Computed values

With DFT (PBEsol), we obtain for cubic Mo-Pd compound Mo₃Pd in #221 a lowest Γ-point phonon frequency excluding acoustic modes (imaginary reported as negative) of 164.9 cm^-1.

Calculations on hexagonal lutetium lanthanum iridium boride LuLaIr₆B₄ in #191 with PET-OMat-S (machine-learned potential) yield a lowest Γ-point phonon frequency excluding acoustic modes (imaginary reported as negative) of 57.59 cm^-1.

With PBE+D3(BJ), we obtain for tetragonal SrHBr in #129 (in the unit cell of SrHI) a lowest Γ-point phonon frequency excluding acoustic modes (imaginary reported as negative) of 61.09 cm^-1, an average electronic part of the relative permittivity of 3.522 and a long-wavelength refractive index n∞ averaged over polarisation directions of 1.877.

Calculations on tetragonal silver copper scandium sulfide AgCuSc₂S₄ in #82 with MACE-MPA-0 (machine-learned potential) yield a lowest Γ-point phonon frequency excluding acoustic modes (imaginary reported as negative) of 33.22 cm^-1.

Calculations on tetragonal sodium copper selenide NaCuSe in #129 (+2% [110] uniaxial strain, lateral dimensions fixed) with DFT (PBEsol) yield a lowest Γ-point phonon frequency excluding acoustic modes (imaginary reported as negative) of 42.07 cm^-1.

With Tersoff (force field), we obtain for orthorhombic Ge₃Si₅ in #38 (-2.4% uniaxial strain parallel to [010]) a lowest Γ-point phonon frequency excluding acoustic modes (imaginary reported as negative) of 122.8 cm^-1.

Calculations on orthorhombic Sn₃SiO₈ in #71 with DFT (PBEsol) yield a lowest Γ-point phonon frequency excluding acoustic modes (imaginary reported as negative) of 98.81 cm^-1 and an average electronic part of the relative permittivity of 4.364.

Calculations on monoclinic YLuSi₂O₇ in #5 with DFT (PBEsol) yield a lowest Γ-point phonon frequency excluding acoustic modes (imaginary reported as negative) of 102.1 cm^-1 and an average electronic part of the relative permittivity of 3.263.

Calculations on MnFeGa2F10 in C2/m with DFT (PBE) yield a lowest Γ-point phonon frequency excluding acoustic modes (imaginary reported as negative) of 37.06 cm^-1.

Calculations on monoclinic scandium yttrium indium oxide Sc₂YInO₆ in #8 with SevenNet-0 (machine-learned potential) yield a lowest Γ-point phonon frequency excluding acoustic modes (imaginary reported as negative) of 52.55 cm^-1.

With AM05, we obtain for PtLiSi in F-43m a lowest Γ-point phonon frequency excluding acoustic modes (imaginary reported as negative) of 263.8 cm^-1.

With DFT (PBEsol), we obtain for trigonal yttrium lutetium aluminum oxide YLuAl₂O₆ in #164 a lowest Γ-point phonon frequency excluding acoustic modes (imaginary reported as negative) of 94.30 cm^-1.